Simulation summary

alpha-alumina, hydrogen–silicon defect pair (H_{i}–Si_{Al}), net magnetization 1 μB (q = -1), 0 μB (q = -2), metastable geometry for q = -1 by HSE06 + one-dimensional multiphonon theory (remark: it has rearranged away from the named sites; such values missed their lab check badly, and real capture can be far faster) => direct multiphonon capture cross-section at 300 K (electron capture at charge -1) 5.4e-16 cm², direct multiphonon capture cross-section at 150 K (electron capture at charge -1) 1.5e-16 cm², direct multiphonon capture cross-section at 450 K (electron capture at charge -1) 9.3e-16 cm², direct multiphonon capture coefficient at 300 K (electron capture at charge -1) 1e-08 cm³/s, activation energy of the capture cross-section near 300 K (electron capture at charge -1) 0.04 eV
Ga DB (As_2O back-bonded) near Al2O3/In0.5Ga0.5As(001) with cation termination, 0.5 Å into the In0.5Ga0.5As from interface 2, the lower cation-terminated (001) face of In0.5Ga0.5As against Al2O3, total charge -1, reaction: Ga-H → H in one of that atom's back bonds by r2SCAN + harmonic transition-state theory (remark: one path at one site in one model; the bonds that change differ from those named; only H's modes are counted; no tunnelling; not checked against measurements) => kinetic isotope effect on the forward rate, hydrogen over deuterium (at 125 °C) 2.2, kinetic isotope effect on the forward rate, hydrogen over deuterium (at 400 °C) 1.7, kinetic isotope effect on the reverse rate, hydrogen over deuterium (at 125 °C) 2.3, kinetic isotope effect on the reverse rate, hydrogen over deuterium (at 400 °C) 1.8
lone Al atom adsorbed on Cu(111) with both in-plane lattice constants expanded by 3% by RPBE (remark: not checked against measurements) => hopping diffusion barrier in the easiest direction 0.036 eV
α-cristobalite SiO2(101) with 4.9 NH2 per nm², etch step (*O)SiF3 + HF(g) → *OH + SiF4(g) (HF breaking the last Si-O back bond; once the site has reacted with 2 HF), 1.63 nm² supercell by r2SCAN+rVV10 (remark: not checked against measurements; a better way to the gas may need less; the surface is metastable, as it has a lower form) => desorption energy of the gaseous product 0.49 eV
SiH3SiH2 adsorbed on a silicon-terminated CoSi2(111) slab precovered with 5.4 cobalt atoms per nm², 1.12 nm² surface supercell by RPBE//rev-vdW-DF2 (remark: the same calculation in rev-vdW-DF2 missed its lab check on clean surfaces; a bond is so stretched that an adsorbate may be little more than its pieces) => change in adsorption energy from the clean surface (positive if weaker) -1.52 eV
the reaction Ru(cod)(CO)3* → Ru(cod)(CO)2* + CO* on Ru(0001) precovered with 7.5 CO per nm², 1.59 nm² cell, cod: 1,5-cyclooctadiene by rev-vdW-DF2 => Ru-O distance in the transition state (breaking bond) 2.71 Å, magnitude of the transition state's imaginary frequency (rigid slab) 70 cm-1, net Bader charge on the adsorbate in the transition state -0.65 e, zero-point correction to the forward barrier 0.01 eV
bare Re(0001) substrate, ordered monolayer of the phosphonic acid C4H11O3P (R-PO(OH)2 → RPO3H* + ½ H2, R = butyl), molecular coverage 3.81 nm⁻², 1 per periodic cell by rev-vdW-DF2 => number of gauche bonds in the tails 0 per cell, mean number of bonds to the surface 3 per molecule, mean bond length from the molecule's O to the surface's Re 2.30 Å
rutile germanium dioxide (space group No. 136), molybdenum at the germanium position (MoGe), charge +1, spin 1/2, about D2h symmetry by r2SCAN on HSE06 geometries => net spin on all the Ge atoms 0.06 electrons, net spin on all the Mo atoms 0.81 electrons, net spin on all the O atoms 0.13 electrons
short-circuited metal-insulator-metal stack (metal: Pt(111), insulator: wurtzite Al0.67Sc0.33N(0001)), 8 cation planes thick, ordered alloy with zigzag chains of the rarer cation, fcc Pt strained to fit the film, abrupt single-domain model, with Al in place of the metal of the electrode's first plane at its top interface by RPBE on r2SCAN+rVV10 geometries (remark: not checked against measurements; an electrode reconstructed; such voltages were far off in lab checks, mostly with the wrong sign) => built-in voltage (top electron barrier minus bottom, at zero displacement field) -0.20 V
CH3O* → HCHO* + H* on the Al-terminated Ni2Al3(10-11) surface by optB88-vdW//rev-vdW-DF2 (remark: not checked against measurements) => reaction energy (each species adsorbed separately) 0.05 eV
dissociation of adsorbed CHCHCCC into adsorbed CHCHC and C2 on Al/Cu-terminated η2-CuAl(001) (axis setting b < c < a) by harmonic transition-state theory on optB88-vdW//rev-vdW-DF2 (remark: the same calculation in rev-vdW-DF2 missed its lab check on barriers; the surface itself rearranges) => log10 of the forward rate constant in s⁻¹ (200 °C) -2.2, log10 of the forward rate constant in s⁻¹ (300 °C) 0.5, log10 of the forward rate constant in s⁻¹ (400 °C) 2.3, log10 of the backward rate constant in s⁻¹ (300 °C, per site at unit coverages) 7.9
β-Si3N4(0001) terminated with 6.0 NH2 and 6.0 NH groups per nm², reaction N-H* + Ta(NtBu)(NMe2)3 → N-Ta(NtBu)(NMe2)2* + HNMe2 (first ligand exchange), 1.50 nm² surface cell by r2SCAN+rVV10 => H-N distance at the transition state (a bond that the reaction forms) 1.32 Å, Ta-N distance at the transition state (a bond that the reaction forms) 2.30 Å, N-H distance at the transition state (a bond that the reaction breaks) 1.30 Å, Ta-N distance at the transition state (a bond that the reaction breaks) 2.22 Å, lower bound on the transition state's imaginary frequency 1213 cm-1
amorphous In-Ga-Zn oxide (In:Ga:Zn = 2:1:3), O atom (bonded to 1 In and 3 Zn; 3.17 Å from the defect) at an O vacancy holding one H (charge +1; as H on metal; the missing O was bonded to 3 In and 1 Zn; nearest metals In at 2.0 Å, In at 2.1 Å, Zn at 2.5 Å, In at 2.6 Å and Zn at 3.2 Å) by r2SCAN meta-GGA (remark: such values missed their lab check; a learned potential made the glass) => quadrupole coupling C_Q of ¹⁷O -2.65 MHz, field-gradient asymmetry η 0.23
rhenium diffusion in the Rh lattice by r2SCAN meta-GGA (remark: this method missed its lab check; not relaxed in its magnetic state) => activation energy including any defect formation 4.43 eV
reaction Ru(acac)2(CO)2* → Ru(CH3C(O)CC(CH3)O)(acac)(CO)2* + H* on Al-terminated RuAl(100) precovered with 11.2 H per nm², 1.61 nm² cell, acac: acetylacetonate by r2SCAN+rVV10//rev-vdW-DF2 (remark: the same calculation in rev-vdW-DF2 missed its lab check on clean surfaces' barriers; the barrier may be far too high, as the path may not begin at the reactant's lowest pose; any barrier to entering the layer is left out) => energy of the transition state relative to the gas-phase reactant -3.29 eV
reaction Si3H8* → SiH3SiH2* + SiH3* on Si-terminated C54-TiSi2(111) precovered with 10.3 CH3 per nm², 1.36 nm² surface supercell by harmonic transition-state theory on optB88-vdW//rev-vdW-DF2 (remark: the same calculation in rev-vdW-DF2 missed its lab check on clean surfaces' barriers; the surface itself rearranges; it may split as it lands; the layer has a lower arrangement that the search missed; may include a further rebuilding of the surface; only an estimate, as no saddle converged) => log10 of the forward rate constant in s⁻¹ (200 °C) -18.1, log10 of the forward rate constant in s⁻¹ (300 °C) -12.7, log10 of the forward rate constant in s⁻¹ (400 °C) -8.8
reconstructed amorphous InGaZnO4 with OH, plus 3.4 HF per nm², recoil ejection of ZnF from the surface, ZnF (bridging ligands included) given a 8.927 eV kick normal to and out of the surface, 3 Zn-O and 1 F-Zn bonds to the surface, Zn lying 1.29 Å below the top atom, 1.16 nm² lateral cell, 0 K, one MD run by r2SCAN molecular dynamics (remark: may be off, as the trajectory didn't conserve energy well; a learned potential made the glass) => angle of its flight from the normal (as the ZnF(OH) comes clear) 28 degrees, kinetic energy of its lateral motion (as the ZnF(OH) comes clear) 0.16 eV, kinetic energy of its rotation and vibration (as the ZnF(OH) comes clear) 1.33 eV, kinetic energy of the slab (as the ZnF(OH) comes clear) 1.51 eV, largest displacement in the slab (as the ZnF(OH) comes clear) 1.07 Å
water-induced Al–P bond scission in aqueous Al(OH)2(H2O)-PH2 (a molecular model of AlP), extra explicit H2O: 3, medium: pure water, reaction: hydrolysis by ωB97M-V/C-PCM//B3LYP-D4 (remark: this method missed its lab check; the change with temperature is unreliable; the metal has fewer neighbors than in many solids, so may react far more easily than its film; the metal may hold too few waters; ωB97M-V's barriers on metals are below measured ones) => log10 of the Eyring rate per bond in s⁻¹ (80 °C, in pure water) 4.5, log10 of the Eyring rate per bond in s⁻¹ (160 °C, in pure water) 6.0
HZO (space group No. 7), strontium–strontium defect pair (SrHf–SrHf), polar orthorhombic phase, Hf and Zr in alternate (001) planes, charge -1, spin 1/2, about C1 symmetry, nucleus: Sr with 8 O at 2.34 to 3.08 Å, part of the defect, 3.51 Å from the atom with the most spin by PBEsol on HSE06 geometries (remark: this charge is never the stable one; the isotropic part lacks core polarization) => isotropic ⁸⁷Sr hyperfine coupling a -0.13 MHz, axial ⁸⁷Sr hyperfine coupling b (A∥ = a + 2b) -0.08 MHz
slab model of the orthorhombic Pca21 HfO2 (001) surface (free-standing, 3 cation layers), polar axis along c, 2 H2O adsorbed on each surface and 1 H⁺ transferred from the positive to the negative surface per 26 Å² cell by r2SCAN+rVV10 (remark: not checked against measurements; the bare film is only metastable; sensitive to the arrangement of H) => change in ionisation energy from the bare film (from the bulk band edge, mean of both faces) -1.78 eV
reaction AlH(EtCp)* → AlH* + (EtCp)* on Al-terminated NiAl(100) by harmonic transition-state theory on optB88-vdW//rev-vdW-DF2 (remark: the same calculation in rev-vdW-DF2 missed its lab check on barriers; the barrier may be far too high, as the path may not begin at the reactant's lowest pose; no saddle, as the path falls straight to the products) => log10 of the backward rate constant in s⁻¹ (300 °C, per site at unit coverages) 0.5
H2O adsorbed on the Mo(110) surface precovered with 8.9 × 10^14 Cl atoms/cm², 1.12 nm² surface supercell by rev-vdW-DF2 (remark: this method missed its lab check on clean surfaces; it binds differently on the clean surface) => change in adsorption energy from the clean surface (positive if weaker) 0.53 eV
2nd TS for Si-O cleavage with OH⁻(aq) as the etching species and the Si(OSiH3)F2-OSiH3 cluster standing in for SiO2, 4 further explicit waters, etchant at 1 mol/L, associative path; at this point: Si-O breaks by ωB97M-V/SMD//B3LYP-D4 => Si-O Wiberg bond order (bond to the leaving group) 0.09, intrinsic atomic orbital charge on the central Si 2.03 e, intrinsic atomic orbital charge on the leaving O -1.04 e
MgZn3Se4 (space group No. 215), strontium at the magnesium position (SrMg), alloy with ordered site occupancies by r2SCAN meta-GGA => Bader charge of the Sr atom (defect charge 0) 1.49 e
a-In–Ga–Zn–O with cation ratio In:Ga:Zn = 1:3:6, O atom (bonded to 3 Ga; 3.99 Å from the defect) at interstitial H (charge -1; as a hydroxyl; nearest metals Zn at 2.4 Å, Ga at 2.4 Å, Zn at 2.5 Å, Zn at 2.6 Å and Ga at 2.6 Å) by LAK on r2SCAN geometries (remark: such values missed their lab check; a learned potential made the glass; metals trap two of the electrons, and in HSE06 such forms are almost never as stable as charge +1; includes a lasting rearrangement of the glass) => quadrupole coupling C_Q of ¹⁷O 5.82 MHz
a-InGaO (In:Ga = 1:2), Ga atom (neighbours O at 1.79, 1.82 and 1.91 Å; nearest metal Ga at 2.91 Å; 1.79 Å from the defect) with the most spin in its sphere at an O vacancy (charge +1; the missing O was bonded to 3 Ga; nearest metals Ga at 1.6 Å, Ga at 1.8 Å, Ga at 2.1 Å, In at 3.1 Å and Ga at 3.6 Å) by HSE06 on r2SCAN geometries (remark: not checked against measurements; a learned potential made the glass; it may ionize in a larger cell; this method's Ga and In couplings were 30 to 70% too small in two measured radicals; the isotropic part lacks core polarization; this form is never the stable one in HSE06) => isotropic ⁶⁹Ga hyperfine coupling 816 MHz, principal ⁶⁹Ga hyperfine value (smallest in size) 771 MHz, principal ⁶⁹Ga hyperfine value (middle in size) 773 MHz, principal ⁶⁹Ga hyperfine value (largest in size) 903 MHz
a-In–Ga–Zn–O with cation ratio In:Ga:Zn = 4:1:1, In atom (with a share of the trapped electrons; neighbours O at 2.13, 2.23, 2.25 and 2.53 Å; nearest metal In at 2.96 Å; 1.79 Å from the defect) at an O vacancy (charge 0; the missing O was bonded to 4 In; nearest metals In at 1.8 Å, In at 2.1 Å, In at 2.2 Å, In at 2.8 Å and In at 3.5 Å) by r2SCAN ΔSCF (remark: not checked against measurements; a learned potential made the glass; includes a lasting rearrangement of the glass) => core-level In 3d binding-energy shift (relative to its element's mean in the defect-free film) -0.25 eV
a-InGaO (In:Ga = 1:5), H atom (of a hydroxyl; nearest O at 0.989 and 1.79 Å; its O has Ga at 1.86 Å (which has 4 O), In at 2.32 Å (4 O)) at interstitial H (charge -1; as a hydroxyl; nearest metals Ga at 2.4 Å, In at 2.6 Å, Ga at 2.7 Å, Ga at 2.9 Å and Ga at 2.9 Å) by r2SCAN meta-GGA (remark: such values missed their lab check, which had only other elements; a learned potential made the glass; metals trap two of the electrons, and in HSE06 such forms are almost never as stable as charge +1) => quadrupole coupling C_Q of ²H 0.220 MHz, field-gradient asymmetry η 0.12
amorphous In-Zn oxide (In:Zn = 2:1), defect-free, quenched sample 5 by LAK ΔSCF on r2SCAN geometries (remark: such values missed their lab check; a learned potential made the glass) => change in the mean binding-energy difference O 1s less In 3d (relative to crystalline In2O3) -0.10 eV, change in the mean binding-energy difference O 1s less Zn 2p (relative to crystalline ZnO) -0.64 eV
silicon carbide (space group No. 216), substitutional P on the Si site at the C core of the Lomer edge dislocation, Burgers vector 1/2⟨110⟩, line along ⟨110⟩, glide plane (001), core structure: 5/7 ring, one defect per 12.3 Å of line by dielectric-dependent r2SCAN hybrid on r2SCAN geometries (remark: the same calculation in r2SCAN missed its lab check in Si; the crystal between the cell's cores is strongly sheared) => binding energy to the dislocation (positive if they attract, charge +1) 0.67 eV
amorphous phase of Ga2O3, reaction Ga-O + HBr → Ga-Br + H-O of one molecule with one Ga-O bond, attack at the Ga of one GaO6 unit, 2.01 Å bond taken as typical, leaving O shared by 3 Ga at 107° and 131° to this bond by r2SCAN+rVV10 (remark: a learned potential made the glass; the molecule falls apart with no barrier) => computed gap of the cell at Γ (in the product) 2.57 eV
monoclinic ZrO2 (space group P21/c), Al on Zr's site next to C on O's site, charge +2, spin 1/2, on the O site with 3 Zr at a mean 2.09 Å, about C1 symmetry, nucleus: O with 1 Al at 1.88 Å and 3 Zr at 2.19 to 2.30 Å, 2.72 Å from the atom with the most spin by DD-PBE0 on HSE06 geometries => isotropic ¹⁷O hyperfine coupling a -7.91 MHz, axial ¹⁷O hyperfine coupling b (A∥ = a + 2b) -2.23 MHz, net spin on the atom (in its Voronoi cell) 0.014 electrons